Simulation summary

V_O + 2 H near the amorphous SiO2/amorphous InGaZnO4 interface, model 2, 1.8 Å from interface 2 on the amorphous SiO2 side by DFT-HSE06 (remark: one site in one model; not checked against measurements) → dissociation energy into 2 separate interstitial H atoms 5.0 Å into amorphous SiO2 (positive if bound), Fermi level at the conduction band minimum of amorphous InGaZnO4 1.16 eV
Ti-alloyed polar Pca2₁ Hf0.5Zr0.5O2 with Ti on 6.25% of cation sites, biaxially strained (-1%) (111) film, single Hf15Zr15Ti2O64 SQS, coherent polarization reversal through the tetragonal structure by r²SCAN+rVV10 (remark: this method missed its lab check; real films switch at far lower fields) → intrinsic coercive field from the maximum slope of the switching path, forward 13.3 MV/cm, intrinsic coercive field from max. dE/dP along the path, backward switching 12.5 MV/cm
one titanium atom incorporated on the tungsten sublattice of tetragonal WSi2 at 5.1 Å below the silicon-terminated (112) face by BEEF-vdW on rescaled rev-vdW-DF2 geometries (remark: the same calculation in rev-vdW-DF2 missed its lab check on pure metals) → formation energy of substitutional Ti on the W site (referenced to the elemental solids) -0.28 eV
gas-phase formation of Zn(SiHCl2)(C2H5) and C2H6 from Zn(C2H5)2 and SiH2Cl2 by silylation by transition-state theory with Eckart tunneling on r²SCAN-D4//ωB97X-D3(BJ) (remark: not checked against measurements) → log₁₀ of the second-order rate constant (cm³ molecule⁻¹ s⁻¹) in the infinite-pressure limit at 100 °C -32.4, log₁₀ of the second-order rate constant (cm³ molecule⁻¹ s⁻¹) in the infinite-pressure limit at 200 °C -28.8, log₁₀ of the second-order rate constant (cm³ molecule⁻¹ s⁻¹) in the infinite-pressure limit at 300 °C -26.4, log₁₀ of the second-order rate constant (cm³ molecule⁻¹ s⁻¹) in the infinite-pressure limit at 400 °C -24.7
Ru substituting for Al at the Σ9 (221)[1-10] symmetric tilt grain boundary in CsCl-type RuAl, 1.25 solute atoms per nm² by PBEsol + Landauer transport (remark: the same calculation in r2SCAN missed its lab check on pure metals' clean boundaries; may not be converged) → segregation-induced change in GB specific resistance 0.31 fΩ m², area-specific resistance 1.13 fΩ m², mean reflection coefficient for electrons 60.9 %, area-normalized Landauer conductance 0.5390 ×10¹⁵ S/m²
gaseous SO2F2⁺, doublet, cation of: sulfuryl fluoride by ωB97X-D3(BJ) → shortest center-to-ligand S-O distance 1.417 Å, center-to-ligand d_max(S–O) 1.465 Å, centre-to-ligand S–F distance 1.485 Å, F–S–F angle 100 deg, narrowest F–S–O angle 110 deg, largest ∠F–S–O 114 deg
gas-phase reaction HfEt(OMe)3 → HfH(OMe)3 + C2H4 by transition-state theory on CCSD(T)//PBE0-D3(BJ) (remark: not checked against measurements) → log10 of the high-pressure-limit rate constant in s⁻¹ at 200 °C -4.2, log10 of the high-pressure-limit rate constant in s⁻¹ at 300 °C -1.2, log10 of the high-pressure-limit rate constant in s⁻¹ at 400 °C 0.9
magnesium-doped P6₃mc GaN with 2.08% substitution on the gallium sublattice (9.2×10²⁰ dopant atoms/cm³), non-SOC calculation, ordered array of neutral impurities, host at its undoped r2SCAN lattice constants by LAK on r²SCAN geometries (remark: the same calculation in HSE06 missed its lab check) → computed hole-induced band gap change in the pristine host (jellium model, equal carrier density) 0.020 eV, absorption-edge blueshift for the pristine host with as many holes and a uniform compensating background 0.247 eV, optical effective mass m*_opt of the dopant-free host with as many holes and a uniform neutralizing background 1.47 m₀, unscreened plasma energy of the undoped host at the same hole concentration with a jellium background 0.925 eV
amorphous In-Ga-Zn oxide (In:Ga:Zn = 2:2:1), O atom (bonded to 1 In, 1 Ga and 1 Zn; 3.31 Å from the defect) at interstitial H (charge -1; as a hydroxyl; nearest metals Ga at 2.4 Å, Zn at 2.4 Å, Ga at 2.6 Å, In at 2.8 Å and Zn at 2.9 Å) by LAK on r²SCAN geometries (remark: such values missed their lab check; a learned potential made the glass; it may ionize in a larger cell; metals trap two of the electrons, and in HSE06 such forms are almost never as stable as charge +1) → ¹⁷O C_Q 4.08 MHz
diamond cubic Si, Fe_Si defect by DFT-HSE06 (remark: this method missed its lab check on levels) → E_ZPL (hole capture, initial charge -1) 0.74 eV, lattice relaxation energy for hole capture by the -1 charge state 0.07 eV, PL peak position for radiative hole capture by the -1 charge state 0.67 eV, 300 K emission peak width (FWHM) for capture of a VBM hole by the -1 charge state 0.15 eV
gas-phase ion-pair formation e⁻ + RhMe(CO)2 → Rh(CO)2⁺ + CH3⁻ + e⁻ by PBE0-D3(BJ)//ωB97X-D3(BJ) (remark: not checked against measurements; a ground state's spin is unsure) → thermochemical threshold at 0 K 10.15 eV
amorphous phase of InGaZnO4 (3 K/ps quench), In atom (with a share of the trapped electrons; neighbours O at 2.21, 2.26, 2.39, 2.40 and 2.40 Å; nearest metal Ga at 3.07 Å; 1.78 Å from the defect) at an O vacancy (charge 0; the missing O was bonded to 3 In and 1 Zn; nearest metals Zn at 1.7 Å, In at 1.8 Å, In at 2.6 Å, In at 3.1 Å and In at 3.3 Å) by DFT-r2SCAN (remark: such values missed their lab check, which had only other elements; a learned potential made the glass) → ¹¹⁵In quadrupolar coupling constant C_Q -208 MHz, asymmetry parameter η of the electric field gradient tensor 0.48
an O vacancy holding one H in amorphous In-Ga-Zn oxide (In:Ga:Zn = 3:2:1), charge +1, with H bonded to Ga at 1.79 Å, In at 2.02 Å, and 2.49 Å from the nearest O by DFT-r2SCAN (remark: a learned potential made the glass; this method's wavenumbers just missed their lab check) → maximum harmonic vibrational wavenumber of H 1159 cm^-1, net atomic charge of H from Bader analysis -0.48 e
zinc-blende GeSi, Se_Ge defect, ordered approximant, net defect charge +2 e by DFT-r2SCAN → d(Se–Si) for the 4 closest Si atoms 2.53 Å, Se–Si stretching force constant for the 4 nearest Si neighbors 2.2 eV/Å²
a shorted capacitor of wurtzite Al0.86Sc0.14N (0001) between Pt(111) electrodes, 8 cation planes thick, ordered alloy with zigzag chains of the rarer cation, fcc Pt strained to fit the film, abrupt single-domain model by r²SCAN+rVV10 (remark: this method missed its lab check; includes any change in the interface's bonding) → ferroelectric modulation of the electron barrier height (polarisation away from minus towards the electrode) -0.23 eV, n-type SBH difference between polarization states (away from minus toward the electrode, scaled to large film thickness) -0.23 eV, λ_eff -0.008 Å
clean Ru(0001), ordered monolayer of the phosphonic acid C12H27O3P (R-PO(OH)2 → RPO3* + H2, R = dodecyl), 4.54 molecules/nm², 2 per cell by rev-vdW-DF2 → no. of gauche bonds in tails 0 per cell, average number of molecule–surface bonds 3 per molecule, average O–Ru bond length (molecule–surface) 2.04 Å
SiMe3(OMe) adsorbed on hydroxylated anatase TiO2(001), with 4.7 terminal OH per nm², molecular adsorption, coverage 0.78 nm⁻² by r²SCAN+rVV10 (remark: not checked against measurements; the real surface's reconstruction is left out) → ΔE_ads (negative means binding) -0.86 eV
the gas-phase dissociation ZnMe(OEt)⁻ → Zn(OEt)⁻ + CH3 by ωB97M-V//ωB97X-D3(BJ) (remark: not checked against measurements; the ion is at best metastable) → 0 K dissociation energy 1.37 eV
amorphous Ga-Zn oxide (Ga:Zn = 1:2), O atom (bonded to 2 Ga; to 2 Ga and 1 Zn without the defect; 1.43 Å from the defect) at interstitial H (charge -1; as a hydroxyl; nearest metals Zn at 2.3 Å, Zn at 2.4 Å, Ga at 2.6 Å, Ga at 2.6 Å and Ga at 2.9 Å) by DFT-r2SCAN (remark: not checked against measurements; a learned potential made the glass; metals trap two of the electrons, and in HSE06 such forms are almost never as stable as charge +1; without the cell's charged background, about 0.2 eV higher per unit of positive charge; with the core hole its sign may differ) → initial-state oxygen 1s core-electron binding energy minus its mean value in the film without defects -0.54 eV, O 1s binding energy shift without final-state effects, relative to the same atom in the absence of the defect -0.93 eV
N dangling bond (backed by three Ga) with S in place of the N near the interface of Al2O3 on GaN(0001), Al2O3/GaN interface 2, nitrogen-polar (000-1) orientation of the GaN, 1.3 Å into the GaN by HISS (remark: one site in one model; shallow levels aren't counted) → equilibrium defect charge state across the full band gap of GaN 0.00 e
gaseous WCl5(OEt), name: pentachloro(ethoxo)tungsten by ωB97X-D3(BJ) → largest ∠Cl–W–O 170 deg
bare Mo(110), reaction Hf(NMe2)4 → C8H23HfN4* + H* (by C-H scission; Hf(NMe2)4 = tetrakis(dimethylamido)hafnium) at a full inhibitor layer of butylphosphonic acid (bound by BuPO3H2 → PC4H10O3* + ½ H2; 5.9 per nm²), less one molecule per cell,, 1.54 nm² cell, gas at 10 Pa by transition-state theory on optB88-vdW//r²SCAN+rVV10 (remark: not checked against measurements; a structure isn't fully relaxed; from a constrained structure, not a true saddle; the inhibitors move aside, over an unknown barrier; the reference layer relaxed to a lower form; with estimated vibrations) → log k (base 10, k in s⁻¹) for the surface reaction from the adsorbed state at 250 °C -60.9
an O vacancy in a stack of amorphous HfO2 between TaN(001) electrodes with 4.8 more O per nm², 3.8 Å from the electrode's outer plane at interface 2, in the amorphous HfO2, at a site bonded to 3 Hf, 8.0×10¹³ per cm² by LAK (remark: one site in one model; includes a wider rearrangement of the stack; only its sign was checked against measurements) → ΔΦB,n (> 0 when the effective work function increases) -0.23 eV
an isolated pair of neutral Ru and Xe atoms, lowest electronic state found, classical scattering by the repulsive part of the potential, Ru striking Xe at rest, by laboratory energy by scalar-relativistic r²SCAN (remark: not checked against measurements) → elastic stopping cross section at 177 eV 477 eV Å², elastic stopping cross section at 531 eV 926 eV Å², elastic stopping cross section at 1770 eV 1720 eV Å², elastic stopping cross section at 5309 eV 2800 eV Å²